| Formula | Space group | System | Functional | Remark | Result |
|---|---|---|---|---|---|
| CH₂OH* -> CHOH* + H* on PtSi(011) with Si termination, in the b < a < c setting | - | - | rev-vdW-DF2 | not checked against measurements | surface reaction energy ΔE, each adsorbate in its own cell 0.38 eV |
| gaseous ReOF5 | - | name: pentafluorooxorhenium | ωB97M-V//ωB97X-D3(BJ) | - | weight of O-centered 2p orbitals in the vertical-ionization hole orbital 57 %; weight of F-centered 2p orbitals in the vertical-ionization hole orbital 34 %; weight of Re-centered 5d orbitals in the vertical-ionization hole orbital 7 %; r_rms of the orbital vacated on vertical ionisation 1.6 Å |
| monoclinic Ca₂Os₃B₅ (calcium osmium boride) | C2 | crystal structure from r²SCAN, cell edges b, c, a in order of increasing length | LAK + Boltzmann transport with a constant relaxation time | the same calculation in r2SCAN missed its lab check on Hall coefficients for a constant mean free path; the mean Hall coefficient's sign depends on the scattering that is assumed | direction-averaged ordinary low-field Hall coefficient RH at 295 K (negative for electrons) 0.296 ×10⁻¹⁰ m³/C |
| free-standing ZrO₂ slab (parent phase: tetragonal P42/nmc, orientation: (110), cation layers: 2) | - | indices based on a 3.6 × 3.6 × 5.2 Å unit cell, bare surfaces, symmetry preserved | r2SCAN+rVV10 | not checked against measurements; keeps its phase only while its symmetry is held; the k-mesh can miss a band edge | VBM depth below the mean vacuum level of the two faces 6.06 eV; electron affinity averaged over both surfaces 3.54 eV; calculated band gap (counting any surface states) 2.52 eV |
| non-crystalline In-Ga oxide of metal composition In:Ga = 1:5 | - | In atom (neighbours O at 2.06, 2.09, 2.14, 2.19, 2.34 and 2.45 Å; nearest metal Ga at 3.17 Å; 5.13 Å from the defect) at an O vacancy (charge +1; the missing O was bonded to 3 Ga; nearest metals Ga at 1.7 Å, Ga at 1.9 Å, Ga at 2.2 Å, Ga at 3.4 Å and Ga at 3.5 Å) | r2SCAN meta-GGA | not checked against measurements; a learned potential made the glass; this method's Ga and In couplings were 30 to 70% too small in two measured radicals; the isotropic part lacks core polarization; this form is never the stable one in HSE06 | ¹¹⁵In hyperfine tensor average (Axx + Ayy + Azz)/3 83.9 MHz; principal value of A(¹¹⁵In) with the smallest magnitude 82.4 MHz; ¹¹⁵In hyperfine coupling tensor principal component (intermediate in magnitude) 82.5 MHz; A_max(¹¹⁵In) (hyperfine principal value of largest magnitude) 86.8 MHz |
| interstitial hydrogen in amorphous indium gallium zinc oxide (In:Ga:Zn = 2:1:3) | - | - | HSE06 hybrid DFT | a learned potential made the glass; not checked against measurements; the RPA puts such levels lower in energy; some of its traps are shallow in r2SCAN, and may ionise in a larger cell | standard deviation over sites of the Fermi level at which charge states +1 and -1 have equal formation energy 0.21 eV; transition energy E(+1/-1), standard deviation over sites, after any downhill jump in each charge state 0.22 eV |
| Co(C₂H₄) adsorbed on the Co (0001) facet | - | - | rev-vdW-DF2 | - | Bader net charge Q_ads 0.15 e; work-function difference between the surface with and without the adsorbate, one adsorbate per 0.85 nm² -0.59 eV; largest harmonic frequency of the adsorbed species 3115 cm⁻¹ |
| electron-impact ion-pair formation from gas-phase Co(SiH₃)(CO)₄ yielding Co(CO)₄⁺ and SiH₃⁻ | - | - | r2SCAN-D4//ωB97X-D3(BJ) | not checked against measurements; the double hybrid and the other functionals disagree; a ground state's spin is unsure | minimum energy thermochemically required for the reaction at 0 K 9.33 eV |
| superlattice of alternating rutile TiO₂ and SiO₂ layers in the (001) orientation | - | 3 and 1 cation planes in turn, stress-free, space group Amm2, the ideal rutile cell's axes a ≤ b, single domain at 0 K and fixed strain | DFT (PBEsol) | the same calculation in r2SCAN+rVV10 missed its lab check; the cell is polar, so this may be a frozen ferroelectric's response; undoped rutile TiO2 comes out much too soft | out-of-plane εr between E = ±1 MV/cm 95.9; out-of-plane ΔP at E = 1 MV/cm 8.41 μC/cm²; energy storage density (ESD) for a cross-plane field of 1 MV/cm 4.04 J/cm³ |
| gaseous Os(OH)⁻ | - | quintet, anion of: hydroxoosmium | ωB97X-D3(BJ) | - | zero-point energy 0.306 eV |
| wurtzite-structure AlN containing 12.5 at.% calcium and 12.5 at.% tin relative to total cations | - | 0 GPa, Al₃₆Ca₆Sn₆N₄₈ quasirandom supercell, single configuration | DFT (PBEsol) | the same calculation in HSE06 missed its lab check | calculated band gap (counting any defect levels) 1.09 eV |
| silicon (100) surface (2×1) whose dimers each carry one hydrogen atom and one OH group, with all the groups on the same side of the row | - | surface O atom (bonded to H and Si, and to Hf of the adsorbate; donating an H bond to O; level with the adsorbate-free surface's top heavy atom) beside intact adsorbed HfBr4, adsorbed at a surface density of 0.85 × 10¹⁴ per cm² | r2SCAN on r2SCAN+rVV10 geometries | - | net Bader charge of the oxygen atom in the ground state -1.49 e; Bader charge on O in the core-hole state, including the charge of the hole -0.97 e |